Simulation summary

r²SCAN on HSE06 geometries run on wurtzite aluminum nitride, Be_Al–Va_Al center, charge -1, spin 3/2, about Cs symmetry, nucleus: N with 1 Be at 1.76 Å and 2 Al at 1.87 Å, with the most spin (remark: a state with opposed spins is lower; the ground state is unsure; in a test radical the isotropic part was over 25% off the all-electron value) finished: ¹⁴N Fermi contact hyperfine constant = 15.8 MHz, ¹⁴N anisotropic hyperfine constant b (A∥ = a + 2b) = 11.8 MHz